Computed values

At the PBEsol ΔSCF on r2SCAN+rVV10 geometries level, an I atom (bonded to Si of the surface) of reacted SiH2I2 (split into H2ISi (on Ge) and I (on Si)) on Si0.5Ge0.5(100) with Si–OH and Ge–H on every dimer, alternating sides along the dimer row (adsorbate coverage of 0.82 per nm²) (remark: not checked against measurements; one random arrangement of the alloy; other products may be lower) shows a core-level I 3d5/2 binding-energy shift (relative to I bonded to Si in gaseous SiH2I2) of -2.46 eV. At the PBEsol ΔSCF on r2SCAN+rVV10 geometries level, an I atom (bonded to Hf, and to Zr of the surface; accepting an H bond from O; one of 2 alike) of intact adsorbed HfI4 on hydroxylated m-ZrO2(-111) at a bridging OH coverage of 4.5 nm⁻² (adsorbate coverage of 0.75 per nm²) (remark: not checked against measurements; a bond of the surface opens) shows a core-level I 3d5/2 binding-energy shift (relative to I bonded to Hf in gaseous HfI4) of -2.26 eV. At the PBEsol ΔSCF on r2SCAN+rVV10 geometries level, an I atom (bonded to Si) of intact adsorbed SiI4 on bare CoSi2(111), ending in a Si-Co-Si trilayer (coverage 0.91 per nm²) (remark: not checked against measurements; at best metastable, as a reacted form is lower; a charge-transfer final state, so the main line may lie higher) shows a core-level I 3d5/2 binding-energy shift (relative to I bonded to Si in gaseous SiI4, after adding the adsorbate-free surface's work function) of -1.82 eV. At the r2SCAN ΔSCF on r2SCAN+rVV10 geometries level, an I atom (in I2Ti; bonded to Ti, and to Ni of the surface; one of 2 alike) of reacted TiI4 (split into I2Ti (on Ni and Si), I (on Si) and I (on Ni)) on pristine (010) facet of Pnma NiSi (smallest lattice constant b) (adsorbate coverage of 0.89 per nm²) (remark: not checked against measurements; the thin slab distorts; the surface is metastable, as it has a lower form; other products may be lower) shows a core-level I 3d5/2 binding-energy shift (relative to I bonded to Ti in gaseous titanium tetraiodide, after adding the adsorbate-free surface's work function) of -2.28 eV, an initial-state part of the I 3d5/2 shift (relative to I bonded to Ti in gaseous titanium tetraiodide, after adding the adsorbate-free surface's work function) of -0.18 eV and a final-state (screening) part of the I 3d5/2 shift (relative to I bonded to Ti in gaseous titanium tetraiodide, after adding the adsorbate-free surface's work function) of -2.10 eV. According to r2SCAN ΔSCF on r2SCAN+rVV10 geometries, an I atom (bonded to Ti) of intact adsorbed TiI4 on Ir(111)-(2×2)-O (θ = 1/4, fcc sites) (adsorbate coverage of 0.98 per nm²) (remark: not checked against measurements; at best metastable, as a reacted form is lower; a bond of the surface opens) has a core-level I 3d5/2 binding-energy shift (relative to I bonded to Ti in gaseous titanium tetraiodide, after adding the adsorbate-free surface's work function) of -2.12 eV, an initial-state part of the I 3d5/2 shift (relative to I bonded to Ti in gaseous titanium tetraiodide, after adding the adsorbate-free surface's work function) of -0.31 eV and a final-state (screening) part of the I 3d5/2 shift (relative to I bonded to Ti in gaseous titanium tetraiodide, after adding the adsorbate-free surface's work function) of -1.81 eV. According to r2SCAN ΔSCF on r2SCAN+rVV10 geometries, an I atom (bonded to Hf, and to 3 Co of the surface) of intact adsorbed HfI4 on bare Co(0001) slab (adsorbate coverage of 1.19 per nm²) (remark: not checked against measurements) has a core-level I 3d5/2 binding-energy shift (relative to I bonded to Hf in gaseous HfI4, after adding the adsorbate-free surface's work function) of -1.27 eV, an initial-state part of the I 3d5/2 shift (relative to I bonded to Hf in gaseous HfI4, after adding the adsorbate-free surface's work function) of 1.15 eV and a final-state (screening) part of the I 3d5/2 shift (relative to I bonded to Hf in gaseous HfI4, after adding the adsorbate-free surface's work function) of -2.42 eV. At the PBEsol ΔSCF on r2SCAN+rVV10 geometries level, an I atom (bonded to Si) of intact adsorbed SiH2I2 on Si(100)-(2×1) with one NH2 and one H coadsorbed on each dimer in a non-alternating arrangement along the row (adsorbate coverage of 0.85 per nm²) (remark: not checked against measurements; at best metastable, as a reacted form is lower) shows a core-level I 3d5/2 binding-energy shift (relative to I bonded to Si in gaseous SiH2I2) of -2.46 eV. At the PBEsol ΔSCF on r2SCAN+rVV10 geometries level, an I atom (bonded to Si) of intact adsorbed SiH2I2 on F-terminated amorphous Al2O3 (7.2 F nm⁻²) (adsorbate coverage of 0.90 per nm²) (remark: not checked against measurements; one small patch, and a learned potential made the glass; the surface is metastable, as it has a lower form) shows a core-level I 3d5/2 binding-energy shift (relative to I bonded to Si in gaseous SiH2I2) of 0.05 eV.